Q: What does HSE06 ΔSCF on r2SCAN+rVV10 geometries give for a surface N atom (bonded to H and 2 Si, and to Hf of the adsorbate; 0.8 Å below the adsorbate-free surface's top heavy atom) beside intact adsorbed HfCl4 on a-Si3N4 terminated by F (4.3 nm⁻²) and NH (4.3 nm⁻²) (coverage 0.86 per nm²) (remark: its lab check passed, but had no case like this; one small patch, and a learned potential made the glass; the surface is metastable, as it has a lower form)?
A: The N 1s core-level binding energy (CLBE, from the surface's pre-adsorption vacuum level, aligned to one measured peak) is 403.56 eV and the N 1s core-level shift with respect to the substrate line is 0.65 eV.

Q: What does r2SCAN on HSE06 geometries give for Ge on Zr's site next to Hf on Zr's site in monoclinic ZrO2 (space group P21/c) (charge +1, spin 1/2, about C1 symmetry, nucleus: Zr with 7 O at 2.03 to 2.22 Å, 2.22 Å from the atom with the most spin) (remark: the isotropic part lacks core polarization; in a test radical the isotropic part was over 25% off the all-electron value)?
A: The Zr-91 spin-dipolar hyperfine constant A_dip (A∥ = A_iso + 2A_dip) is -0.58 MHz.

Task: estimate the r2SCAN result for substitutional N at the O site in a-InGaZnO with In:Ga:Zn = 2:1:3 (at an O site originally bonded to Ga at 1.86 Å, Zn at 1.95 Å, Ga at 1.95 Å) (remark: a learned potential made the glass; not checked against measurements, and a related check on crystals missed; a single hole may be bound too weakly; one site in one model).
Answer: (1+/0) level's depth below the conduction band minimum 0.11 eV and (1+/0) level relative to the valence band maximum 1.01 eV

Q: What does ωB97X-D3(BJ) give for the reactant complex (RC) of the oxidative addition RuCl2(CO)2(g) + H2O(g) → RuH(OH)Cl2(CO)2(g) (singlet)?
A: The O–H separation for the bond that undergoes scission in the reaction is 0.97 Å, the Mayer bond index of the O-H bond that the reaction cleaves is 0.94, the Ru–O distance (bond formed in the reaction) is 2.15 Å, the ruthenium-oxygen bond order from Mayer analysis for the bond that the reaction forms is 0.32, the Ru–H distance (bond formed in the reaction) is 2.66 Å and the ruthenium-hydrogen bond order from Mayer analysis for the bond that the reaction forms is 0.00.

Q: What does PBEsol give for a vacancy–O defect pair (v_Al–O_i) in LuAl2 (space group Fd-3m, No. 227) (remark: not checked against measurements)?
A: The relative formation energy of O (most stable site = 0) under extreme Al-rich conditions, at which a native defect forms at no energy cost is 1.81 eV, the relative formation energy of O (most stable site = 0) under extreme Lu-rich conditions, at which a native defect forms at no energy cost is 0.79 eV and the formation energy relative to the most stable O site, at the midpoint of the chemical potential range is 1.30 eV.

Q: What does HSE06-D3(BJ)//r2SCAN+rVV10 give for the reaction Hf* + F* + iPrOH(g) → Hf(OiPr)* + HF(g) at a top Hf atom (originally bonded to 6 F; already out on the surface, 6.3 Å from its lattice site) on fluorinated (-111) facet of m-HfO2 carrying 18.3 F per square nanometre (in a rebuilt form of the surface, 1.31 nm² cell) (remark: not checked against measurements; a state may be metastable; the surface has many rebuilt forms, and lower ones may exist; the surface is metastable, as it has a lower form)?
A: The reaction energy of the ligand's uptake is 0.17 eV.

Q: What does RPBE on r2SCAN geometries give for an Os-on-Nb substitution (Os_Nb) in Nb4N3 (space group I4/mmm, No. 139) (the lowest of the inequivalent sites, rich limits set by the pure elements or spontaneous vacancies, ignoring other compounds) (remark: not checked against measurements)?
A: The defect formation energy of dissolved Os, Nb-rich chemical potentials, bulk Os reference is 2.81 eV and the defect formation energy of dissolved Os, N-rich chemical potentials, bulk Os reference is 1.44 eV.

Task: estimate the r2SCAN result for an O vacancy with added 2 F near the interface of SiO2 on Si(001) (model 2) (5.2 Å into the amorphous SiO2 from interface 1) (remark: one site in one model; not checked against measurements).
Answer: binding energy (positive if bound) relative to 2 separate atoms of interstitial F 5.4 Å into the amorphous SiO2 (Fermi level at the VBM of Si) 5.53 eV, binding energy (positive if bound) relative to 2 separate atoms of interstitial F 5.4 Å into the amorphous SiO2 (Fermi level at mid-gap of Si) 4.77 eV and binding energy (positive if bound) relative to 2 separate atoms of interstitial F 5.4 Å into the amorphous SiO2 (Fermi level at the CBM of Si) 4.01 eV